First-principles data

According to r2SCAN+rVV10//rev-vdW-DF2, CH3(ads) → CH2(ads) + H(ads) on the Mo(110) surface (remark: not checked against measurements) has a reaction energy (each species adsorbed separately) of -0.32 eV. According to optB88-vdW//r2SCAN+rVV10, the reaction [C5H9O2]* + Hf(NMe2)4 → NMe2* + [C5H9O2]Hf(NMe2)3* (Hf(NMe2)4 = tetrakis(dimethylamido)hafnium) at a full inhibitor layer of pivalic acid (bound by tBuCOOH → C5H9O2* + ½ H2; 3.8 per nm²), less one molecule per cell, on bare Ru(0001) (1.57 nm² cell) (remark: not checked against measurements; a chelated product may be lower; a product has no bond to the surface, and might desorb) has a reaction energy (from the separated reactants to the adsorbed products) of -0.75 eV.